Calculated properties

Ba3YSb3 (space group C2/c), neutral missing Y atom, 28-atom cell, chemical potentials of the pure elements
functional: SCAN+rVV10
remark: doubtful: it includes the strain energy of another functional's geometry
defect formation enthalpy ΔHf: 4.41 eV

Ba3La4O9 (space group R3), P-for-O substitution (site 3 of 3), 1 of 18 replaced
functional: r2SCAN+D3(BJ)-ATM
total magnetization of the cell: 1 Bohr magnetons
max. atomic spin moment ms: 0.624 Bohr magnetons

Sc3Hf2ZrN6 (010) (space group C2/m), 14.3 Å thick film
functional: r²SCAN
vacuum work function: 2.56 eV

Rh2Al5 (space group P63/mmc), Co substituting for Rh (9-fold site), 1 in 8
functional: HSE06
ΔE_sub: 1.76 eV

Sn4PtS10 (space group C2/m)
functional: SevenNet-0+D3(BJ) (machine-learned potential)
softest optical mode frequency at q = 0 (negative if unstable): 30.34 cm^-1

La3LuCo2Sn5 (space group Cm)
functional: r²SCAN
formation energy per atom: -0.57 eV atom⁻¹

La6NiSn2 (space group P31m), neutral missing Sn atom, 27-atom cell, chemical potentials of the pure elements
functional: r²SCAN
remark: doubtful: the cells may differ in a second way, such as a distortion that only some of them made, so their differences needn't come from the stated change
defect formation enthalpy ΔHf: 2.96 eV

chalcopyrite CuGaS2 (space group I-42d), C-for-Ga substitution, with 25% carbon
functional: TASK
total magnetization of the cell: 1 Bohr magnetons
max. atomic spin moment ms: 0.251 Bohr magnetons

SrPdP (001) (space group P213), 12.7 Å thick film
functional: HSE06
vacuum work function: 3.59 eV

Ga5As4Sb (space group I-4m2), neutral Ga vacancy (site 3 of 3), 30-atom cell, from the pure elements
functional: PBEsol
defect formation enthalpy ΔHf: 2.10 eV

Na3LuCl6 (11-20) (space group R-3), 14.0 Å thick film
functional: HSE06
ionization potential (IP): 8.03 eV

AgZn2GaS4 (space group I-42m), (100) surface, 5.5 Å film
functional: PBEsol
E_surf: 0.75 J/m²

Mg3BN3 (space group P4/mmm), Na-for-Mg substitution (5-fold site), 1 of 24 replaced
functional: r2SCAN+rVV10
computed width of the largest electronic gap close to EF: 0.909 eV
computed ε(lowest unoccupied) − ε(highest occupied): 0.000 eV

Na2MnSiSe4 (space group P-4), neutral Mn-on-Na antisite (site 3 of 3), 32-atom cell, chemical potentials of the pure elements
functional: HSE06
remark: doubtful: it includes the strain energy of another functional's geometry
defect formation enthalpy ΔHf: 2.18 eV

CsSrF3 (space group P4/mbm), neutral missing F atom (2-fold site), 30-atom supercell
functional: r2SCAN+D4
total magnetization of the cell: 1 Bohr magnetons
max. atomic spin moment ms: 0.029 Bohr magnetons

Rb2TcCl6 (space group Fm-3m), neutral missing Tc atom, 36-atom cell, chemical potentials of the pure elements
functional: PET-OMat-S (machine-learned potential)
defect formation enthalpy ΔHf: 6.80 eV

ordered Sn0.0625Si0.9375 (space group P3m1), neutral missing Si atom (site 5 of 15), 64-atom supercell
functional: PBEsol
electronic density of states near the Fermi level (within about 0.4 eV): 0.107 states/eV per atom

Cr3Mn4 (101) (space group I4/mmm), 8.2 Å thick film
functional: r²SCAN
E_surf: 3.60 J/m²

K2PdTe2 (space group Immm)
functional: PBEsol+DMFT
maximum dynamically screened moment of a d shell in the paramagnetic state: 0.018 Bohr magnetons
largest unscreened (instantaneous) d-shell local moment: 0.705 Bohr magnetons

Ta5Ru (space group P4/mmm)
functional: PET-OMat-S (machine-learned potential)
formation energy per atom: -0.18 eV atom⁻¹

Sr3Sn5 (space group Cmcm), In-for-Sn substitution (11-fold site), 1 of 20 replaced
functional: HISS
electronic density of states near the Fermi level (within about 0.4 eV): 0.349 states/eV per atom

Ca2PdCuP2 (space group P-6m2), neutral O at an interstitial site, 24-atom supercell
functional: HISS
electronic density of states near the Fermi level (within about 0.4 eV): 0.157 states/eV per atom

RbVP2S7 (space group C2), neutral native vanadium interstitial, 33-atom supercell
functional: r2SCAN+D3(BJ)-ATM
total magnetization of the cell: 5 Bohr magnetons
max. atomic spin moment ms: 1.772 Bohr magnetons

MnReIr8 (space group P4/m)
functional: MACE-MPA-0 (machine-learned potential)
shear modulus (VRH average): 205.2 GPa
isotropic Young's modulus in the Voigt–Reuss–Hill (VRH) scheme: 512.7 GPa
largest normal-mode wavenumber at the simulation cell's Brillouin-zone center: 203.8 cm^-1
energy relative to the composition-weighted average of MnIr4 and ReIr4 in their I4/m forms: 11.93 meV/atom
Voigt-Reuss-Hill Poisson ratio ν_VRH: 0.249
longitudinal acoustic velocity (polycrystalline average): 5.460 km s⁻¹